Calculated properties

Calculations on the reaction SiF3N(CH3)2* → SiF2N(CH3)2* + F* on Ni/Si-terminated NiSi(111) with harmonic transition-state theory on RPBE//rev-vdW-DF2 (remark: the saddle is mainly another motion than the bond's breaking; the reactant is unbound in this method, so this means little) yield a log10 of the forward rate constant in s⁻¹ at 200 °C of 4.4, a log10 of the forward rate constant in s⁻¹ at 300 °C of 5.7 and a log10 of the forward rate constant in s⁻¹ at 400 °C of 6.6.

With harmonic transition-state theory on optB88-vdW//rev-vdW-DF2, we obtain for the reaction CF2C(O)O* → CFC(O)O* + F* on Ru(0001) (remark: the same calculation in rev-vdW-DF2 missed its lab check on barriers) a log10 of the forward rate constant in s⁻¹ at 200 °C of 8.7, a log10 of the forward rate constant in s⁻¹ at 300 °C of 9.4, a log10 of the forward rate constant in s⁻¹ at 400 °C of 9.9 and a log10(k_rev/s⁻¹) at 300 °C, per site at unit coverages of 5.8.

Calculations on cyclo[C(C)CCHCHCH]* -> CCHCHCHCC* on Al/Sc-terminated Al3Sc(111) with harmonic transition-state theory on r2SCAN+rVV10//rev-vdW-DF2 (remark: the same calculation in rev-vdW-DF2 missed its lab check on barriers) yield a log10 of the forward rate constant in s⁻¹ at 200 °C of 5.0, a log10 of the forward rate constant in s⁻¹ at 300 °C of 6.6, a log10 of the forward rate constant in s⁻¹ at 400 °C of 7.7 and a log10 kr (s⁻¹) for the reverse reaction at 300 °C of 10.8.

With harmonic transition-state theory on optB88-vdW//rev-vdW-DF2, we obtain for the splitting of adsorbed SiH3F into adsorbed SiH2F and one hydrogen adatom on the silicon-terminated (10-11) plane of hexagonal MoSi2 (remark: the same calculation in rev-vdW-DF2 missed its lab check on barriers; the saddle is mainly another motion than the bond's breaking) a log10 of the forward rate constant in s⁻¹ at 200 °C of 9.0, a log10 of the forward rate constant in s⁻¹ at 300 °C of 9.5, a log10 of the forward rate constant in s⁻¹ at 400 °C of 9.8 and a base-10 logarithm of the reactive sticking coefficient at 300 °C of -2.8.

Calculations on dissociation of adsorbed Mo(C6H6) into Mo* and C6H6* on Mo(111) with harmonic transition-state theory on RPBE//rev-vdW-DF2 (remark: the saddle has no imaginary mode on a rigid slab; an earlier saddle may be higher) yield a log10 of the forward rate constant in s⁻¹ at 200 °C of -0.6, a log10 of the forward rate constant in s⁻¹ at 300 °C of 1.7, a log10 of the forward rate constant in s⁻¹ at 400 °C of 3.3 and a log10(k_rev/s⁻¹) at 300 °C, per site at unit coverages of 8.5.

With harmonic transition-state theory on r2SCAN+rVV10//rev-vdW-DF2, we obtain for the reaction CH3* + O* → CH2* + OH* on Rh(211) (remark: the same calculation in rev-vdW-DF2 missed its lab check on barriers; the slab's lower magnetic state isn't used) a base-10 logarithm of the per-site forward rate constant in s⁻¹ at 200 °C and unit coverages of 1.9, a base-10 logarithm of the per-site forward rate constant in s⁻¹ at 300 °C and unit coverages of 3.7, a base-10 logarithm of the per-site forward rate constant in s⁻¹ at 400 °C and unit coverages of 5.0 and a log10(k_rev/s⁻¹) at 300 °C, per site at unit coverages of 1.7.

With harmonic transition-state theory on optB88-vdW//rev-vdW-DF2, we obtain for the reaction AlCpCl2* → AlCpCl* + Cl* on Al-terminated Al3Ti(110) (remark: the same calculation in rev-vdW-DF2 missed its lab check on barriers) a log10 of the forward rate constant in s⁻¹ at 200 °C of 11.1, a log10 of the forward rate constant in s⁻¹ at 300 °C of 11.4, a log10 of the forward rate constant in s⁻¹ at 400 °C of 11.7, a log10(k_rev/s⁻¹) at 300 °C, per site at unit coverages of 12.6 and a base-10 logarithm of the reactive sticking coefficient at 300 °C of 0.0.

With harmonic transition-state theory on optB88-vdW//rev-vdW-DF2, we obtain for dissociation of adsorbed CH3I into CH3* and I* on Si-terminated TaSi2(10-12) (remark: the same calculation in rev-vdW-DF2 missed its lab check on barriers) a log10 of the forward rate constant in s⁻¹ at 200 °C of 7.0, a log10 of the forward rate constant in s⁻¹ at 300 °C of 8.0, a log10 of the forward rate constant in s⁻¹ at 400 °C of 8.7 and a base-10 logarithm of the reactive sticking coefficient at 300 °C of -2.4.

Calculations on Mo(HCl)(NH2)* dissociation to Mo(NH2)* + HCl* on β-Mo2N(001) (Mo/N termination) with harmonic transition-state theory on r2SCAN+rVV10//rev-vdW-DF2 (remark: the same calculation in rev-vdW-DF2 missed its lab check on barriers; only an estimate, as no saddle converged; further bonds break past the saddle) yield a log10 of the forward rate constant in s⁻¹ at 200 °C of 8.5, a log10 of the forward rate constant in s⁻¹ at 300 °C of 9.4, a log10 of the forward rate constant in s⁻¹ at 400 °C of 10.0 and a log10(k_rev/s⁻¹) at 300 °C, per site at unit coverages of 9.0.

Calculations on the reaction AlH3(N(CH3)3)* → AlH2(N(CH3)3)* + H* on Al/Ni-terminated NiAl(110) precovered with 4.3 CO per nm² (slab area 0.94 × 10⁻¹⁴ cm² per cell) with harmonic transition-state theory on RPBE//rev-vdW-DF2 (remark: may be too fast, as any rise to the separated fragments isn't counted) yield a log10 of the forward rate constant in s⁻¹ at 200 °C of 11.9, a log10 of the forward rate constant in s⁻¹ at 300 °C of 12.0, a log10 of the forward rate constant in s⁻¹ at 400 °C of 12.2 and a log10 of the probability of reaction per impinging gas molecule at 300 °C, provided the layer does not block it of 0.0.

With harmonic transition-state theory on RPBE//rev-vdW-DF2, we obtain for conversion of adsorbed cyclic CCHCHCHCH into adsorbed CHCHCHCCH on NiSi2(111) with Si termination a log10 of the forward rate constant in s⁻¹ at 200 °C of -7.4, a log10 of the forward rate constant in s⁻¹ at 300 °C of -3.7, a log10 of the forward rate constant in s⁻¹ at 400 °C of -1.2 and a log10 kr (s⁻¹) for the reverse reaction at 300 °C of 3.4.

Calculations on CH2CH* → C2H2* + H* on the Al-terminated θ-CuAl2(001) surface with harmonic transition-state theory on RPBE//rev-vdW-DF2 yield a log10 of the forward rate constant in s⁻¹ at 200 °C of 1.3, a log10 of the forward rate constant in s⁻¹ at 300 °C of 3.4, a log10 of the forward rate constant in s⁻¹ at 400 °C of 4.9 and a log10(k_rev/s⁻¹) at 300 °C, per site at unit coverages of 9.2.

Calculations on the reaction Ti(CH3)2Cp2* → Ti(CH3)Cp2* + CH3* on Si-terminated C49-TiSi2(021) (axes a < c < b) with harmonic transition-state theory on r2SCAN+rVV10//rev-vdW-DF2 (remark: the same calculation in rev-vdW-DF2 missed its lab check on barriers; only an estimate, as no saddle converged) yield a log10 of the forward rate constant in s⁻¹ at 200 °C of 8.1, a log10 of the forward rate constant in s⁻¹ at 300 °C of 8.7, a log10 of the forward rate constant in s⁻¹ at 400 °C of 9.2, a log10(k_rev/s⁻¹) at 300 °C, per site at unit coverages of 0.9 and a base-10 logarithm of the reactive sticking coefficient at 300 °C of 0.0.

With harmonic transition-state theory on r2SCAN+rVV10//rev-vdW-DF2, we obtain for the elementary step CH3NC(CH3)NC* + O* → CH2NC(CH3)NC* + OH* on Ni(111) (remark: the same calculation in rev-vdW-DF2 missed its lab check on barriers) a base-10 logarithm of the per-site forward rate constant in s⁻¹ at 200 °C and unit coverages of 1.8, a base-10 logarithm of the per-site forward rate constant in s⁻¹ at 300 °C and unit coverages of 3.6, a base-10 logarithm of the per-site forward rate constant in s⁻¹ at 400 °C and unit coverages of 4.9 and a log10(k_rev/s⁻¹) at 300 °C, per site at unit coverages of 5.2.

Calculations on CHNH* → CH* + NH* on Al-terminated RuAl(100) with harmonic transition-state theory on RPBE//rev-vdW-DF2 yield a log10 of the forward rate constant in s⁻¹ at 200 °C of -2.2, a log10 of the forward rate constant in s⁻¹ at 300 °C of 0.5, a log10 of the forward rate constant in s⁻¹ at 400 °C of 2.4 and a log10(k_rev/s⁻¹) at 300 °C, per site at unit coverages of 5.0.

With harmonic transition-state theory on rev-vdW-DF2, we obtain for the reaction WOF4* + SiCl3* → WOF3* + SiCl3F* on Si-terminated tetragonal WSi2(112) (remark: this method missed its lab check on barriers; further bonds break past the saddle) a base-10 logarithm of the per-site forward rate constant in s⁻¹ at 200 °C and unit coverages of 3.7, a base-10 logarithm of the per-site forward rate constant in s⁻¹ at 300 °C and unit coverages of 5.2, a base-10 logarithm of the per-site forward rate constant in s⁻¹ at 400 °C and unit coverages of 6.2 and a log10(k_rev/s⁻¹) at 300 °C, per site at unit coverages of -3.8.

With harmonic transition-state theory on optB88-vdW//rev-vdW-DF2, we obtain for the reaction Ir(acac)2* + O* → Ir(acac)* + CH3C(O)2CHC(CH3)O* on Ir(111) (acac: acetylacetonate) (remark: the same calculation in rev-vdW-DF2 missed its lab check on barriers; the saddle is only one stage's, and another may be higher; a lower path, on which other bonds change too, may exist; a much lower path may exist; DFT didn't follow the whole path) a base-10 logarithm of the per-site forward rate constant in s⁻¹ at 200 °C and unit coverages of -12.7, a base-10 logarithm of the per-site forward rate constant in s⁻¹ at 300 °C and unit coverages of -8.1, a base-10 logarithm of the per-site forward rate constant in s⁻¹ at 400 °C and unit coverages of -4.9 and a log10(k_rev/s⁻¹) at 300 °C, per site at unit coverages of -6.7.

With harmonic transition-state theory on RPBE//rev-vdW-DF2, we obtain for C2H5* → CH3* + CH2* on Al-terminated Al3Ta(110) a log10 of the forward rate constant in s⁻¹ at 200 °C of -8.6, a log10 of the forward rate constant in s⁻¹ at 300 °C of -4.9, a log10 of the forward rate constant in s⁻¹ at 400 °C of -2.2 and a log10(k_rev/s⁻¹) at 300 °C, per site at unit coverages of -4.0.

Calculations on C2H4* → CH2CH* + H* on W(110) with harmonic transition-state theory on RPBE//rev-vdW-DF2 yield a log10 of the forward rate constant in s⁻¹ at 200 °C of 10.6, a log10 of the forward rate constant in s⁻¹ at 300 °C of 11.1, a log10 of the forward rate constant in s⁻¹ at 400 °C of 11.4, a log10(k_rev/s⁻¹) at 300 °C, per site at unit coverages of 4.8 and a base-10 logarithm of the reactive sticking coefficient at 300 °C of 0.0.

Calculations on the dissociation step *CH3C → *CH3 + *C on the (100) facet of TiN terminated by both N and Ti with harmonic transition-state theory on r2SCAN+rVV10//rev-vdW-DF2 (remark: the same calculation in rev-vdW-DF2 missed its lab check on barriers) yield a log10 of the forward rate constant in s⁻¹ at 200 °C of -3.6, a log10 of the forward rate constant in s⁻¹ at 300 °C of -0.6, a log10 of the forward rate constant in s⁻¹ at 400 °C of 1.5 and a log10(k_rev/s⁻¹) at 300 °C, per site at unit coverages of 3.6.

With harmonic transition-state theory on optB88-vdW//rev-vdW-DF2, we obtain for the reaction CoH(PF3)3* → CoH(PF3)2* + PF3* on Si-terminated CoSi2(111) (remark: the same calculation in rev-vdW-DF2 missed its lab check on barriers) a log10 of the forward rate constant in s⁻¹ at 200 °C of 5.8, a log10 of the forward rate constant in s⁻¹ at 300 °C of 7.2, a log10 of the forward rate constant in s⁻¹ at 400 °C of 8.2 and a log10(k_rev/s⁻¹) at 300 °C, per site at unit coverages of 0.8.

Calculations on the reaction RhH(PF3)2* → RhH(PF3)* + PF3* on Si-terminated MnP-type RhSi(011) (axes b < a < c) with harmonic transition-state theory on rev-vdW-DF2 (remark: this method missed its lab check on barriers) yield a log10 of the forward rate constant in s⁻¹ at 200 °C of -0.8, a log10 of the forward rate constant in s⁻¹ at 300 °C of 1.6, a log10 of the forward rate constant in s⁻¹ at 400 °C of 3.3 and a log10(k_rev/s⁻¹) at 300 °C, per site at unit coverages of 3.7.

Calculations on AlH2F* → AlHF* + H* on Al/Co-terminated CoAl(110) with harmonic transition-state theory on optB88-vdW//rev-vdW-DF2 (remark: the same calculation in rev-vdW-DF2 missed its lab check on barriers) yield a log10 of the forward rate constant in s⁻¹ at 200 °C of 13.0, a log10 of the forward rate constant in s⁻¹ at 300 °C of 13.1, a log10 of the forward rate constant in s⁻¹ at 400 °C of 13.1, a log10(k_rev/s⁻¹) at 300 °C, per site at unit coverages of 11.6 and a base-10 logarithm of the reactive sticking coefficient at 300 °C of 0.0.

With harmonic transition-state theory on RPBE//rev-vdW-DF2, we obtain for the elementary step Ta(N(CH3)2)(NH2)* → Ta(NH2)* + N(CH3)2* over ε-TaN(10-11) with N termination a log10 of the forward rate constant in s⁻¹ at 200 °C of 1.6, a log10 of the forward rate constant in s⁻¹ at 300 °C of 3.6, a log10 of the forward rate constant in s⁻¹ at 400 °C of 5.0 and a log10(k_rev/s⁻¹) at 300 °C, per site at unit coverages of 4.3.

Calculations on the breakup of surface-bound SiH2Cl into an adsorbed SiHCl fragment and one hydrogen adatom on the scandium/silicon-terminated (010) face of ScSi (c the shortest axis, b the longest) with harmonic transition-state theory on optB88-vdW//rev-vdW-DF2 (remark: the same calculation in rev-vdW-DF2 missed its lab check on barriers; no saddle, as the path falls straight to the products) yield a log10 of the forward rate constant in s⁻¹ at 200 °C of 11.1, a log10 of the forward rate constant in s⁻¹ at 300 °C of 11.2, a log10 of the forward rate constant in s⁻¹ at 400 °C of 11.3 and a log10(k_rev/s⁻¹) at 300 °C, per site at unit coverages of 12.5.

With harmonic transition-state theory on r2SCAN+rVV10//rev-vdW-DF2, we obtain for dissociation of adsorbed CH3CH2CH3 into CH3CH2CH2* and H* on Si-terminated Mo3Si(110) (remark: the same calculation in rev-vdW-DF2 missed its lab check on barriers; the barrier may be too low, as DFT didn't follow the whole path) a log10 of the forward rate constant in s⁻¹ at 200 °C of 0.0, a log10 of the forward rate constant in s⁻¹ at 300 °C of 2.0, a log10 of the forward rate constant in s⁻¹ at 400 °C of 3.4, a log10(k_rev/s⁻¹) at 300 °C, per site at unit coverages of 4.2 and a base-10 logarithm of the reactive sticking coefficient at 300 °C of -10.0.

With harmonic transition-state theory on optB88-vdW//rev-vdW-DF2, we obtain for IrI2* dissociation to IrI* + I* on Si-terminated IrSi(011) (cell axes ordered b < a < c) (remark: the same calculation in rev-vdW-DF2 missed its lab check on barriers) a log10 of the forward rate constant in s⁻¹ at 200 °C of 9.7, a log10 of the forward rate constant in s⁻¹ at 300 °C of 10.1, a log10 of the forward rate constant in s⁻¹ at 400 °C of 10.4 and a log10(k_rev/s⁻¹) at 300 °C, per site at unit coverages of 10.8.

With harmonic transition-state theory on rev-vdW-DF2, we obtain for CH3CH2CH3* → CH3CH2CH2* + H* on Co(0001) (remark: this method missed its lab check on barriers) a log10 of the forward rate constant in s⁻¹ at 200 °C of 4.3, a log10 of the forward rate constant in s⁻¹ at 300 °C of 5.6, a log10 of the forward rate constant in s⁻¹ at 400 °C of 6.6, a log10(k_rev/s⁻¹) at 300 °C, per site at unit coverages of 5.7 and a base-10 logarithm of the reactive sticking coefficient at 300 °C of -6.7.

Calculations on the elementary step cyclo[CH(O)CH2CHCHCHCH2CH2CH]* → cyclo[CH(O)CH2CHCHCHCHCH2CH]* + H* on the Cu(111) surface with harmonic transition-state theory on r2SCAN+rVV10//rev-vdW-DF2 (remark: the same calculation in rev-vdW-DF2 missed its lab check on barriers) yield a log10 of the forward rate constant in s⁻¹ at 200 °C of 7.3, a log10 of the forward rate constant in s⁻¹ at 300 °C of 8.4, a log10 of the forward rate constant in s⁻¹ at 400 °C of 9.1 and a log10(k_rev/s⁻¹) at 300 °C, per site at unit coverages of 7.5.